DFT results

According to the mean of r²SCAN and BEEF-vdW, oxygen on Rh_ML/Ru(0001) exposed to 1000 L O2 at 250 K (remark: a bulk oxide is more stable) has an Ead of the most recently adsorbed O atoms of -1.01 eV and an average O adsorption energy of -1.65 eV.

According to BEEF-vdW (VASP), oxygen on a monolayer of Pt on Ru(0001), after 10 L of O2 at 450 K has an Ead of the most recently adsorbed O atoms of -0.30 eV and an average O adsorption energy of -0.25 eV.

At the PET-MAD (a learned potential) level, oxygen on Ru(0001), after 1000 L of O2 at 250 K shows an Ead of the most recently adsorbed O atoms of -2.10 eV and an average O adsorption energy of -3.04 eV.

At the r²SCAN (VASP) level, oxygen adsorbed on Ti(0001) after dosing 10 L O2 at 450 K shows an Ead of the most recently adsorbed O atoms of -6.36 eV and an average O adsorption energy of -6.32 eV.

According to BEEF-vdW (VASP), oxygen adsorbed on Zr(0001) after dosing 13.2 L O2 at 300 K has an Ead of the most recently adsorbed O atoms of -4.60 eV and an average O adsorption energy of -5.43 eV.

According to BEEF-vdW (VASP), oxygen on a monolayer of Pd on Ru(0001), after 30 L of O2 at 400 K has an Ead of the most recently adsorbed O atoms of -0.62 eV and an average O adsorption energy of -0.61 eV.

According to BEEF-vdW (VASP), oxygen adsorbed on Nb(110) after dosing 30 L O2 at 400 K has an Ead of the most recently adsorbed O atoms of -3.38 eV and an average O adsorption energy of -4.12 eV.

At the r²SCAN (VASP) level, oxygen on a monolayer of Pt on Ir(111), after 1000 L of O2 at 250 K shows an Ead of the most recently adsorbed O atoms of -0.73 eV and an average O adsorption energy of -0.66 eV.

According to BEEF-vdW (VASP, hop ceiling: 0.03), oxygen adsorbed on Co(0001) after dosing 30 L O2 at 200 K has an Ead of the most recently adsorbed O atoms of -1.31 eV and an average O adsorption energy of -2.22 eV.

At the the mean of r²SCAN and BEEF-vdW level, oxygen adsorbed on Pd(111) after dosing 100 L O2 at 300 K shows an Ead of the most recently adsorbed O atoms of -1.39 eV and an average O adsorption energy of -1.41 eV.

At the the mean of r²SCAN and BEEF-vdW level, oxygen on Mo_ML/W(110) exposed to 10 L O2 at 300 K shows an Ead of the most recently adsorbed O atoms of -3.65 eV and an average O adsorption energy of -3.98 eV.

At the r²SCAN (VASP) level, oxygen adsorbed on Rh(111) after dosing 1000 L O2 at 250 K shows an Ead of the most recently adsorbed O atoms of -1.55 eV and an average O adsorption energy of -1.85 eV.

At the r²SCAN (VASP, hop ceiling: 0.3) level, oxygen on Ni(111), after 106 L of O2 at 400 K shows an Ead of the most recently adsorbed O atoms of -1.40 eV and an average O adsorption energy of -2.18 eV.

At the r²SCAN (VASP) level, oxygen on Al(111), after 1000 L of O2 at 250 K shows an Ead of the most recently adsorbed O atoms of -5.05 eV and an average O adsorption energy of -5.05 eV.

At the BEEF-vdW (VASP) level, oxygen adsorbed on Re(0001) after dosing 3 L O2 at 200 K shows an Ead of the most recently adsorbed O atoms of -2.98 eV and an average O adsorption energy of -3.17 eV.